According to r²SCAN+rVV10, MeSH adsorbed on hydroxylated anatase TiO2(001), with 4.7 terminal OH per nm² (coverage 0.78 per nm², intact) (remark: the real surface's reconstruction is left out) has a shortest interfacial S-Ti bond, adsorbate S to substrate Ti of 2.71 Å, a largest change in sulfur-carbon bond length on adsorption of -0.004 Å, a largest change in sulfur-hydrogen bond length on adsorption of 0.003 Å and a largest change in carbon-hydrogen bond length on adsorption of 0.000 Å.
According to rev-vdW-DF2, H2S on the bare TiN(100) surface (molecularly adsorbed at 0.86 per nm²) (remark: the program warned about an electronic state) has a shortest interfacial S-Ti bond, adsorbate S to substrate Ti of 2.70 Å.
At the rev-vdW-DF2 level, BuSH adsorbed on bare C54-TiSi2(001) (molecularly adsorbed at 0.64 per nm²) (remark: the thin slab distorts; the surface is metastable, as it has a lower form) shows a shortest interfacial S-Ti bond, adsorbate S to substrate Ti of 2.56 Å.